DFT results

crystal; case; functional; remark; decadic logarithm of the kinetic prefactor in s⁻¹ with the zero-point vibrational term at 25 °C; log10 of the rate constant in s⁻¹ from the pre-reaction complex at 400 °C; log10 of the number of reactions per bond per second at 400 °C when equilibrated with the gas at 1 bar; decadic logarithm of the kinetic prefactor in s⁻¹ with the zero-point vibrational term at 400 °C; log10 of the rate constant in s⁻¹ from the pre-reaction complex at 900 °C; log10 of the number of reactions per bond per second at 900 °C when equilibrated with the gas at 1 bar
amorphous GeS2; reaction S-S + H2O → S-OH + H-S of one molecule with one S-S bond, at one 2.05 Å bond picked as typical, with the attacked S bonded to 1 S and 1 Ge, and the leaving S to 1 S and 1 Ge at an angle of 101° to the bond; transition-state theory on r2SCAN+rVV10; "not checked against measurements; a learned potential made the glass; the highest of 2 saddles; no tunnelling or back reaction"; 14.1; -8.4; -12.4; 12.9; 0.3; -4.4